Calculated properties

Task: estimate the PBEsol ΔSCF on r²SCAN+rVV10 geometries result for a surface O atom (bonded to Si, and to Si of the adsorbate; level with the adsorbate-free surface's top heavy atom) beside the adsorbed product of the step O-SiMe2(NMe2)* + H → O-SiMe(NMe2)(CH2)* + H2 (earlier: SiMe2(NMe2)2 binds at O-H and loses NMe2 as HNMe2) on hydroxylated α-cristobalite SiO2(101) (single silanols, 4.9 OH/nm²) (at a coverage of 0.61/nm²) (remark: its lab check passed, but had no case like this; the product may have lower forms).
Answer: O 1s XPS binding energy referred to the vacuum level of the surface before adsorption and calibrated to a single measured peak 537.72 eV and ΔE_B(O 1s) relative to the substrate line -0.22 eV

Q: What does r²SCAN ΔSCF give for an O atom (bonded to 2 Si at 1.59 to 1.62 Å with an angle of 161°; 5.0 Å into the amorphous SiO2 from the electrode's outer plane) in a stack of Ru(0001)/amorphous SiO2/Ru(0001) with an excess of 1.1 O atoms nm⁻² (remark: atoms' shifts narrowly missed their lab check; one small model of the interface; the oxide's binding energies are probably too high)?
A: The O 1s binding energy relative to the Fermi level, calibrated to one measured line is 532.93 eV.

Q: What does HSE06 ΔSCF on r²SCAN+rVV10 geometries give for a surface O atom (bonded to 3 Hf, and to Si of the adsorbate; 1.3 Å below the adsorbate-free surface's top heavy atom) beside the adsorbed product of the step O-H* + SiPh(OMe)3 → O-SiPh(OMe)2* + MeOH on surface-hydroxylated m-HfO2(-111) (2.3 OH_t and 2.3 OH_br per nm²) (at a coverage of 0.76/nm²) (remark: its lab check passed, but had no case like this; the product may have lower forms)?
A: The O 1s XPS binding energy referred to the vacuum level of the surface before adsorption and calibrated to a single measured peak is 535.57 eV and the ΔE_B(O 1s) relative to the substrate line is 0.38 eV.

Task: estimate the PBEsol ΔSCF on r²SCAN+rVV10 geometries result for a surface O atom (bonded to 2 Al, and to Ru of the adsorbate; accepting an H bond from O; 0.1 Å below the adsorbate-free surface's top heavy atom) beside the adsorbed product of the step O-H* + Ru(EtCp)2 → O-Ru(EtCp)* + EtCpH on hydroxylated α-Al2O3(0001), with 15.3 bridging OH per nm² (coverage 0.73 per nm²) (remark: its lab check passed, but had no case like this; the product may have lower forms).
Answer: O 1s XPS binding energy referred to the vacuum level of the surface before adsorption and calibrated to a single measured peak 533.15 eV and ΔE_B(O 1s) relative to the substrate line -1.19 eV

Task: estimate the PBEsol ΔSCF on r²SCAN+rVV10 geometries result for a surface O atom (bonded to Zn and Ga, and to Si of the adsorbate; 0.4 Å below the adsorbate-free surface's top heavy atom) beside reacted SiH(NMe2)3 (split into C6H18N3Si (on O) and H (on Ga)) on am-InGaZnO4 with a surface OH concentration of 6.9 per nm² (at a coverage of 0.86/nm²) (remark: its lab check passed, but had no case like this; one small patch, and a learned potential made the glass; the surface is metastable, as it has a lower form; other products may be lower).
Answer: O 1s XPS binding energy referred to the vacuum level of the surface before adsorption and calibrated to a single measured peak 536.06 eV and ΔE_B(O 1s) relative to the substrate line 1.42 eV

Task: estimate the r²SCAN ΔSCF on r²SCAN+rVV10 geometries result for an O atom (in CH3O3S; bonded to S, and to 2 Mo of the surface) of reacted MeSO3H (split into CH3O3S (on Mo) and H (on O)) on Mo(110) with half a monolayer of O adsorbed at three-fold hollows in a (2×1) pattern (at a coverage of 0.89/nm²) (remark: its lab check passed, but had no case like this; other products may be lower).
Answer: O 1s binding energy (referenced to the Fermi level, calibrated to one measured line) 532.57 eV

Task: estimate the r²SCAN ΔSCF on r²SCAN+rVV10 geometries result for an O atom (bonded to O, and to Ti of the surface; one of 2 alike) of intact adsorbed O2 on clean TiN(100) surface (at a coverage of 0.86/nm²) (remark: its lab check passed, but had no case like this).
Answer: O 1s binding energy (referenced to the Fermi level, calibrated to one measured line) 531.11 eV

Task: estimate the PBEsol ΔSCF on r²SCAN+rVV10 geometries result for an O atom (in C2H4O2; bonded to C, and to Si of the surface) of reacted acetic acid (inserted into a surface Si-Si bond) on (2×1)-reconstructed Si(100) surface with one Si–OH and one Si–H per dimer, all Si–OH on the same side of the row (at a coverage of 0.85/nm²) (remark: other products may be lower).
Answer: O 1s XPS binding energy referred to the vacuum level of the surface before adsorption and calibrated to a single measured peak 536.24 eV

Q: What does r²SCAN ΔSCF on r²SCAN+rVV10 geometries give for a surface O atom (bonded to H and Zr; accepting an H bond from N; 0.8 Å above the adsorbate-free surface's top heavy atom) beside intact adsorbed aniline on hydroxylated m-ZrO2(-111) slab with 4.5 bridge-bonded OH per nm² of surface (at a coverage of 0.75/nm²) (remark: its lab check passed, but had no case like this; a bond of the surface opens)?
A: The O 1s XPS binding energy referred to the vacuum level of the surface before adsorption and calibrated to a single measured peak is 535.24 eV, the ΔE_B(O 1s) relative to the substrate line is 0.58 eV, the initial-state contribution to the O 1s core-level shift relative to the substrate peak is -0.50 eV and the screening component of the substrate-referenced oxygen 1s binding-energy shift is 1.08 eV.

Q: What does PBEsol ΔSCF on r²SCAN geometries give for an O atom (bonded to 4 Hf at 2.12 to 2.24 Å; 4.3 Å into the monoclinic HfO2(010) from the electrode's outer plane) in a stack of Mo(110)/m-HfO2(010)/Mo(110) stack with 5.6 extra O atoms per nm² (remark: atoms' shifts narrowly missed their lab check; one small model of the interface; the oxide's binding energies are probably too high)?
A: The O 1s binding energy relative to the Fermi level, calibrated to one measured line is 531.25 eV.

Task: estimate the PBEsol ΔSCF on r²SCAN+rVV10 geometries result for an O atom (in C8H10O2Ru; bonded to C; one of 2 alike) of the adsorbed product of the step Ru(dmbd)(CO)3 → Ru(dmbd)(CO)2* + CO* (dmbd = 2,3-dimethylbutadiene) on bare Al(111) (coverage 0.91 per nm²) (remark: its lab check passed, but had no case like this; the product may have lower forms).
Answer: O 1s binding energy (referenced to the Fermi level, calibrated to one measured line) 532.85 eV

Task: estimate the PBEsol ΔSCF on r²SCAN+rVV10 geometries result for a surface O atom (bonded to 5 Mg, and to Zn of the adsorbate; 0.1 Å above the adsorbate-free surface's top heavy atom) beside intact adsorbed ZnEt2 on bare MgO(100) (coverage 0.71 per nm²) (remark: its lab check passed, but had no case like this).
Answer: O 1s XPS binding energy referred to the vacuum level of the surface before adsorption and calibrated to a single measured peak 534.23 eV and ΔE_B(O 1s) relative to the substrate line 0.19 eV

Task: estimate the r²SCAN ΔSCF on r²SCAN+rVV10 geometries result for an O atom (bonded to 3 W of the surface) of reacted N2O (split into N2 (on W) and O (on W)) on W(110) (clean surface) (at a coverage of 0.88/nm²) (remark: its lab check passed, but had no case like this; other products may be lower).
Answer: O 1s binding energy (referenced to the Fermi level, calibrated to one measured line) 530.53 eV

Q: What does PBEsol ΔSCF on r²SCAN+rVV10 geometries give for an O atom (bonded to H and C, and to Al of the surface) of intact adsorbed iPrOH on clean AlN(10-10) surface (at a coverage of 1.08/nm²) (remark: its lab check passed, but had no case like this; at best metastable, as a reacted form is lower)?
A: The O 1s XPS binding energy referred to the vacuum level of the surface before adsorption and calibrated to a single measured peak is 539.45 eV.

Task: estimate the LAK ΔSCF on r²SCAN geometries result for an O atom (bonded to 2 Si at 1.60 to 1.63 Å with an angle of 135°; 3.6 Å into the amorphous SiO2 from the electrode's outer plane) in a stack of amorphous SiO2 between TiN(001) electrodes with 1.7 more O per nm² (remark: atoms' shifts narrowly missed their lab check; one small model of the interface; the oxide's binding energies are probably too high).
Answer: O 1s binding energy relative to the Fermi level, calibrated to one measured line 533.10 eV

Q: What does PBEsol ΔSCF on r²SCAN+rVV10 geometries give for a surface O atom (bonded to 2 H and Ga; donating an H bond to Cl, donating an H bond to O; level with the adsorbate-free surface's top heavy atom) beside the adsorbed product of the step O-H* + HfCl4 → O-HfCl3* + HCl on OH/H2O-terminated GaN(0001) (3:1, one adsorbate on each top Ga atom) (at a coverage of 0.95/nm²) (remark: its lab check passed, but had no case like this; the slab has an unscreened polarization field; the surface is metastable, as it has a lower form; the slab's own field lowers the top's lines by roughly 0.2 eV against the substrate's; the product may have lower forms)?
A: The O 1s XPS binding energy referred to the vacuum level of the surface before adsorption and calibrated to a single measured peak is 538.05 eV.

Q: What does r²SCAN ΔSCF on r²SCAN+rVV10 geometries give for an O atom (in O2; bonded to O, and to Ir of the surface) of reacted O3 (split into O2 (on Ir) and O (on Ir)) on Ir(111) (clean surface) (at a coverage of 0.98/nm²) (remark: other products may be lower)?
A: The O 1s binding energy (referenced to the Fermi level, calibrated to one measured line) is 530.42 eV.

Q: What does PBEsol ΔSCF on r²SCAN geometries give for an O atom (bonded to 3 Al at 1.75 to 1.97 Å; 5.5 Å into the amorphous Al2O3 from the electrode's outer plane) in a stack of TiN(001)/a-Al2O3/TiN(001) stack with 5.2 extra O atoms per nm² (remark: atoms' shifts narrowly missed their lab check; one small model of the interface; the stack has a lower, rebuilt form; the oxide's binding energies are probably too high)?
A: The O 1s binding energy relative to the Fermi level, calibrated to one measured line is 531.57 eV.

Q: What does HSE06 ΔSCF on r²SCAN+rVV10 geometries give for an O atom (in C7H7O; bonded to C, and to Si of the surface) of reacted benzaldehyde (turned into C7H7O (with H from the slab, on Si)) on H/Si0.5Ge0.5(100)-(2×1) with two H per dimer, one on each atom (at a coverage of 0.82/nm²) (remark: its lab check passed, but had no case like this; one random arrangement of the alloy; other products may be lower)?
A: The O 1s XPS binding energy referred to the vacuum level of the surface before adsorption and calibrated to a single measured peak is 536.35 eV.

Q: What does HSE06 ΔSCF on r²SCAN+rVV10 geometries give for a surface O atom (bonded to 3 Y, and to Hf of the adsorbate; 0.5 Å below the adsorbate-free surface's top heavy atom) beside the adsorbed product of the step O-H* + HfCl4 → O-HfCl3* + HCl on hydroxylated bixbyite Y2O3(111) surface with 3.1 bridging OH groups per nm² (at a coverage of 0.52/nm²) (remark: its lab check passed, but had no case like this; the product may have lower forms)?
A: The O 1s XPS binding energy referred to the vacuum level of the surface before adsorption and calibrated to a single measured peak is 534.05 eV and the ΔE_B(O 1s) relative to the substrate line is 1.25 eV.

Q: What does r²SCAN ΔSCF on r²SCAN+rVV10 geometries give for an O atom (bonded to Mo, and to Si and Co of the surface; one of 2 alike) of intact adsorbed MoO2Cl2 on Si-terminated bare CoSi2(111) surface (outermost trilayer Si-Co-Si) (at a coverage of 0.91/nm²) (remark: its lab check passed, but had no case like this; partly dissociated, with a bond stretched by over 18%)?
A: The O 1s binding energy (referenced to the Fermi level, calibrated to one measured line) is 530.33 eV.

Task: estimate the r²SCAN ΔSCF on r²SCAN+rVV10 geometries result for a surface O atom (bonded to 4 La; 2.4 Å below the surface's top heavy atom; one of 5 alike) of hydroxylated hexagonal La2O3(0001) (10.0 OH/nm²) (remark: its lab check passed, but had no case like this; one of several forms of this termination; the surface is metastable, as it has a lower form; a little less sure, as it converged slowly).
Answer: O 1s photoelectron peak position on a vacuum-referenced binding-energy scale calibrated with one experimental line 532.16 eV

Task: estimate the RPBE ΔSCF on r²SCAN+rVV10 geometries result for an O atom (in Cl3MoO; bonded to Mo, and to Al of the surface) of reacted MoOCl4 (split into Cl3MoO (on Al and Ru) and Cl (on Al and Ru)) on clean RuAl(110) surface (at a coverage of 1.00/nm²) (remark: its lab check passed, but had no case like this; other products may be lower).
Answer: O 1s binding energy (referenced to the Fermi level, calibrated to one measured line) 530.00 eV

Task: estimate the r²SCAN ΔSCF on r²SCAN+rVV10 geometries result for an O atom (in HO4Ru; bonded to Ru; one of 2 alike) of reacted RuO4 (turned into HO4Ru (with H from the slab, on Ru)) on Ru(0001) with one fcc-bound H atom per top-layer Ru atom (at a coverage of 0.99/nm²) (remark: its lab check passed, but had no case like this; other products may be lower).
Answer: O 1s binding energy (referenced to the Fermi level, calibrated to one measured line) 529.26 eV

Q: What does r²SCAN ΔSCF give for an O atom (bonded to 3 Ti at 2.03 to 2.64 Å and 2 Hf at 2.14 to 2.27 Å; 2.3 Å from the defect's centre; 1.5 Å into the orthorhombic Hf0.5Zr0.5O2 from the electrode's outer plane that the polarization points towards) at F on O's site (2.0 Å into the orthorhombic Hf0.5Zr0.5O2 from the electrode's outer plane that the polarization points towards) in a stack of orthorhombic Hf0.5Zr0.5O2 capacitor with TiN(111) electrodes and an excess of 5.6 oxygen atoms per nm² (remark: atoms' shifts narrowly missed their lab check; one small model of the interface; the oxide has a head-to-head domain wall; the oxide's binding energies are probably too high)?
A: The O 1s binding energy relative to the Fermi level, calibrated to one measured line is 531.30 eV.